Calculated properties

Crystal & Symmetry & Case & Method & Remark & Result \\
\hline
tetragonal Nb$_5$Ru & P4/mmm & uniaxially strained by +1.6% along [100], zero transverse strain & DFT-HSE06 & - & theoretical band gap E$_g$ 0.00 eV \\
monoclinic AgInSn & Cm & - & PET-OMat-S (machine-learned potential) & without LO-TO splitting & highest Γ-point phonon frequency 97 1/cm \\
Co2AgAl3 & P4/mmm & - & vdW-DF2 & - & near-Fermi-level density of states (DOS, window half-width ≈ 0.2 eV) 0.508 states/eV per atom; orientationally averaged unscreened plasma frequency 4.444 eV; in-plane Drude plasma frequency 4.078 eV; intraband plasma energy for polarisation parallel to the c axis 5.098 eV; ⟨ρλ⟩ (orientational average) 12.43 10⁻¹⁶ Ω m²; ρλ figure of merit for basal-plane transport 13.48 10⁻¹⁶ Ω m² \\
orthorhombic TaRh$_2$B$_4$ & Immm & - & rVV10 & - & near-Fermi-level density of states (DOS, window half-width ≈ 0.2 eV) 0.222 states/eV per atom \\